DFT results

With harmonic transition-state theory on rev-vdW-DF2, we obtain for the reaction Ru(tmm)(CO)3* → Ru(CH2C(CH)CH2)(CO)3* + H* on Ru(10-15) precovered with 11.8 H per nm² (1.69 nm² cell, tmm: trimethylenemethane) (remark: this method missed its lab check on clean surfaces' barriers; a ligand is bound by another atom than usual; may be too fast, as any rise to the separated fragments isn't counted) a log10 of the forward rate constant in s⁻¹ (200 °C) of 2.8, a log10 of the forward rate constant in s⁻¹ (300 °C) of 4.6 and a log10 of the forward rate constant in s⁻¹ (400 °C) of 5.8. Calculations on the reaction AlCpCl2* → AlCpCl* + Cl* on Al-terminated Ni2Al3(10-11) with harmonic transition-state theory on optB88-vdW//rev-vdW-DF2 (remark: the same calculation in rev-vdW-DF2 missed its lab check on barriers) yield a log10 of the forward rate constant in s⁻¹ (200 °C) of 8.2, a log10 of the forward rate constant in s⁻¹ (300 °C) of 8.7, a log10 of the forward rate constant in s⁻¹ (400 °C) of 9.0, a log10 of the backward rate constant in s⁻¹ (300 °C, per site at unit coverages) of 8.9 and a log10 of the reaction probability per collision from the gas (300 °C) of 0.0. With harmonic transition-state theory on r2SCAN+rVV10//rev-vdW-DF2, we obtain for the reaction Ta(CH3O)4(NH3)* → Ta(CH3O)4(NH2)* + H* on N-terminated ε-TaN(10-11) (remark: the same calculation in rev-vdW-DF2 missed its lab check on barriers) a log10 of the forward rate constant in s⁻¹ (200 °C) of 4.0, a log10 of the forward rate constant in s⁻¹ (300 °C) of 5.6 and a log10 of the forward rate constant in s⁻¹ (400 °C) of 6.8. With harmonic transition-state theory on r2SCAN+rVV10//rev-vdW-DF2, we obtain for the SiH3Cl* → SiH2Cl* + H* elementary reaction on Si-terminated PtSi ((011) facet, axes b < a < c) with an Si precoverage of 15.8 per nm² (1.58 nm² cell) (remark: the same calculation in rev-vdW-DF2 missed its lab check on clean surfaces' barriers; the search may have missed a lower arrangement of the layer) a log10 of the forward rate constant in s⁻¹ (200 °C) of 5.9, a log10 of the forward rate constant in s⁻¹ (300 °C) of 6.9, a log10 of the forward rate constant in s⁻¹ (400 °C) of 7.6 and a log10 of the reaction probability per collision from the gas (300 °C) of -5.1. Calculations on the reaction SiClOCH3* → SiOCH3* + Cl* on Si-terminated ZrSi2(021) (axes c < a < b) with harmonic transition-state theory on optB88-vdW//rev-vdW-DF2 (remark: the same calculation in rev-vdW-DF2 missed its lab check on barriers) yield a log10 of the forward rate constant in s⁻¹ (200 °C) of 7.6, a log10 of the forward rate constant in s⁻¹ (300 °C) of 8.4, a log10 of the forward rate constant in s⁻¹ (400 °C) of 9.0 and a log10 of the backward rate constant in s⁻¹ (300 °C, per site at unit coverages) of 3.0. With harmonic transition-state theory on r2SCAN+rVV10//rev-vdW-DF2, we obtain for CHCCCHCO* dissociation into CHCCCH* and CO* on Ir(100) (remark: the same calculation in rev-vdW-DF2 missed its lab check on barriers) a log10 of the forward rate constant in s⁻¹ (200 °C) of 10.0, a log10 of the forward rate constant in s⁻¹ (300 °C) of 10.6, a log10 of the forward rate constant in s⁻¹ (400 °C) of 11.0 and a log10 of the backward rate constant in s⁻¹ (300 °C, per site at unit coverages) of -2.4. With harmonic transition-state theory on rev-vdW-DF2, we obtain for the NH2* → NH* + H* step on a θ-CuAl2(101) slab with mixed Al/Cu termination (remark: this method missed its lab check on barriers) a log10 of the forward rate constant in s⁻¹ (200 °C) of 0.3, a log10 of the forward rate constant in s⁻¹ (300 °C) of 2.5, a log10 of the forward rate constant in s⁻¹ (400 °C) of 4.1 and a log10 of the backward rate constant in s⁻¹ (300 °C, per site at unit coverages) of 1.8. Calculations on the reaction BH3* → BH2* + H* on Rh(211) precovered with 1.7 hfac per nm² (1.78 nm² cell, hfac: hexafluoroacetylacetonate) with harmonic transition-state theory on RPBE//rev-vdW-DF2 (remark: the layer has a lower arrangement that the search missed; the search may have missed a lower arrangement of the layer) yield a log10 of the forward rate constant in s⁻¹ (200 °C) of 11.8, a log10 of the forward rate constant in s⁻¹ (300 °C) of 12.2, a log10 of the forward rate constant in s⁻¹ (400 °C) of 12.5 and a log10 of the backward rate constant in s⁻¹ (300 °C, per site at unit coverages) of 9.1. With harmonic transition-state theory on rev-vdW-DF2, we obtain for the reaction Al(C2H5)3* → Al(C2H5)2* + C2H5* on Al/Sc-terminated Al3Sc(111) precovered with 5.2 I per nm² (1.16 nm² cell) (remark: this method missed its lab check on clean surfaces' barriers; the saddle has no imaginary mode on a rigid slab; may be too fast, as any rise to the separated fragments isn't counted) a log10 of the forward rate constant in s⁻¹ (200 °C) of 6.9, a log10 of the forward rate constant in s⁻¹ (300 °C) of 7.7 and a log10 of the forward rate constant in s⁻¹ (400 °C) of 8.3. With harmonic transition-state theory on r2SCAN+rVV10//rev-vdW-DF2, we obtain for the reaction Al(N(CH3)2)2(CH3O)* → Al(N(CH3)2)2* + CH3O* on Al-terminated D023-ZrAl3(110) (remark: the same calculation in rev-vdW-DF2 missed its lab check on barriers) a log10 of the forward rate constant in s⁻¹ (200 °C) of 4.8, a log10 of the forward rate constant in s⁻¹ (300 °C) of 6.4, a log10 of the forward rate constant in s⁻¹ (400 °C) of 7.5, a log10 of the backward rate constant in s⁻¹ (300 °C, per site at unit coverages) of 6.4 and a log10 of the reaction probability per collision from the gas (300 °C) of 0.0. Calculations on the dissociation of adsorbed SiClI into adsorbed SiCl and I on Ni/Si-terminated NiSi(010) (b < a < c setting) with harmonic transition-state theory on rev-vdW-DF2 (remark: this method missed its lab check on barriers) yield a log10 of the forward rate constant in s⁻¹ (200 °C) of 10.7, a log10 of the forward rate constant in s⁻¹ (300 °C) of 11.1, a log10 of the forward rate constant in s⁻¹ (400 °C) of 11.3 and a log10 of the backward rate constant in s⁻¹ (300 °C, per site at unit coverages) of 7.6. Calculations on the reaction Co(EtCp)2* → Co(EtCp)* + (EtCp)* on Si-terminated CoSi2(111) precovered with 6.1 Co per nm² (1.49 nm² cell) with harmonic transition-state theory on optB88-vdW//rev-vdW-DF2 (remark: the same calculation in rev-vdW-DF2 missed its lab check on clean surfaces' barriers; the path may rise further; only an estimate, as no saddle converged; may be too fast, as any rise to the separated fragments isn't counted) yield a log10 of the forward rate constant in s⁻¹ (200 °C) of -0.3, a log10 of the forward rate constant in s⁻¹ (300 °C) of 2.0, a log10 of the forward rate constant in s⁻¹ (400 °C) of 3.6 and a log10 of the reaction probability per collision from the gas (300 °C) of -0.1.